At the r2SCAN level, Na6Cr2O9 (Fm-3m) shows a formation energy of -1.95 eV atom⁻¹.